Computed values

Calculations on Ni2Zn11 (I-43m) with r²SCAN yield a mean Bader effective charge Q_B of Ni of -0.39 e and a mean Bader effective charge Q_B of Zn of 0.07 e. Calculations on Ba2ScInTe5 (Cmc21) with r²SCAN+rVV10 yield a mean Bader effective charge Q_B of Ba of 1.41 e, a mean Bader effective charge Q_B of Sc of 1.71 e, a mean Bader effective charge Q_B of In of 0.79 e and a mean Bader effective charge Q_B of Te of -1.07 e. Calculations on BaZnCoF6 (C2/c) with r²SCAN+U yield a mean Bader effective charge Q_B of Ba of 1.77 e, a mean Bader effective charge Q_B of Zn of 1.51 e, a mean Bader effective charge Q_B of Co of 1.54 e and a mean Bader effective charge Q_B of F of -0.80 e. With r²SCAN, we obtain for Y5Mg4Ru4 (I4/m) a mean Bader effective charge Q_B of Y of 1.42 e, a mean Bader effective charge Q_B of Mg of 1.34 e and a mean Bader effective charge Q_B of Ru of -3.11 e. Calculations on Sr2Cu2CoO2S2 (I4/mmm) with r²SCAN yield a mean Bader effective charge Q_B of Sr of 1.54 e, a mean Bader effective charge Q_B of Cu of 0.42 e, a mean Bader effective charge Q_B of Co of 1.18 e, a mean Bader effective charge Q_B of O of -1.38 e and a mean Bader effective charge Q_B of S of -1.18 e. Calculations on Yb-124 (Ba2YbCu4O8) with r²SCAN yield a mean Bader effective charge Q_B of Ba of 1.57 e, a mean Bader effective charge Q_B of Yb of 2.13 e, a mean Bader effective charge Q_B of Cu of 1.11 e and a mean Bader effective charge Q_B of O of -1.21 e. With r²SCAN, we obtain for HfTi2 (Cmcm) a mean Bader effective charge Q_B of Hf of -0.44 e and a mean Bader effective charge Q_B of Ti of 0.22 e. Calculations on LiBa2Pd4Bi3 (P-4m2) with r²SCAN+rVV10 yield a mean Bader effective charge Q_B of Li of 0.87 e, a mean Bader effective charge Q_B of Ba of 1.27 e, a mean Bader effective charge Q_B of Pd of -0.74 e and a mean Bader effective charge Q_B of Bi of -0.16 e. Calculations on IrPdAs (P4/nmm) with r²SCAN yield a mean Bader effective charge Q_B of Ir of -0.32 e, a mean Bader effective charge Q_B of Pd of 0.03 e and a mean Bader effective charge Q_B of As of 0.29 e. With r²SCAN, we obtain for FeZn3 (P6_3/mmc) a mean Bader effective charge Q_B of Fe of 0.13 e and a mean Bader effective charge Q_B of Zn of -0.04 e. With r²SCAN, we obtain for TlSe-type KInS2 (I4/mcm) a mean Bader effective charge Q_B of K of 0.83 e, a mean Bader effective charge Q_B of In of 1.31 e and a mean Bader effective charge Q_B of S of -1.07 e. With r²SCAN+rVV10, we obtain for CaPt2Bi2 (P21/m) a mean Bader effective charge Q_B of Ca of 1.45 e, a mean Bader effective charge Q_B of Pt of -1.06 e and a mean Bader effective charge Q_B of Bi of 0.34 e.